Simulation summary

Crystal  Space group  System  Functional  Remark  Result  experiment
Cs2HgSe  Fm-3m  -  PET-OMAD-S+D3(BJ) (machine-learned potential)  -  compression modulus 21 GPa  -
InGaAlP3  P3m1  under +1.5% shear between [0001] and [11-20]  HSE06@PBE  -  calculated minimum direct band gap 1.743 eV  -
Ge2NF  Pmn2_1  -  DFT-LDA  doubtful  wavenumber of the lowest-lying optical phonon at the Brillouin zone centre (negative if imaginary) 42.67 1/cm  -
chalcopyrite ZnGeAs2  I-42d  -  DFT (PBE)  -  lattice constant a 5.754 angstrom; c-axis lattice parameter 11.37 angstrom; density 5.079 g/cm³; avg. NN distance rNN 2.481 angstrom; minimum pair distance r_min around Zn sites 2.482 angstrom  a = 5.672, c = 11.153 Å (chalcopyrite, 298 K), density = 5.32 g/cm³ (chalcopyrite)